Task: estimate the r²SCAN+rVV10 result for C<sub>20</sub>H<sub>32</sub>O<sub>6</sub> (space group C2).
Answer: effective mass of holes at 2° to the a-axis 5.6 m₀, m<sub>h</sub> at 2° to the (001) plane normal 21 m₀ and hole effective mass along the b axis 32 m₀

Q: What does DFT-r2SCAN give for Na<sub>2</sub>GdYO<sub>4</sub> (space group I-4m2)?
A: The basal-plane hole effective mass is 1.3 m₀ and the hole eff. mass (c direction) is 20 m₀.